DFT results

bare (111) face of Cu2O, Si atom (in H8NSi3; bonded to 3 H and N) of reacted trisilylamine (split into H8NSi3 (on Cu and O) and H (on Cu)), adsorbed at an areal density of 0.81/nm²; PBEsol ΔSCF on r2SCAN+rVV10 geometries (remark: not checked against measurements; another termination may be more stable; the surface is metastable, as it has a lower form; other products may be lower); Si 2p3/2 core-level shift with respect to gaseous SiH3(NSi2H6) (its Si bound to 3 H and N): -0.84 eV